First-principles data

compound	symmetry	method	remark	result
MgGa2Te4	R-3m	r²SCAN+rVV10	-	formation energy from the elements -0.55 eV per atom
InP containing 10^17.8 Mg atoms/cm³, grown at 950 °C and anion richness 0.7 (0 = anion-poor, 1 = anion-rich)	-	HSE (33% exact exchange) defect energies in mass action	-	log10 hole carrier concentration (cm-3) 17.73; log10 of the number of compensating elementary charges per cm³ 15.81
tetragonal BaAl₄(1 0 0) surface	I4/mmm, #139	r²SCAN	-	E_surf 0.83 J/m^2
tetragonal Pr₂FeCoSi₆	P4mm, #99	r²SCAN	4f moments left out	net magnetization 0.00 Bohr magnetons per atom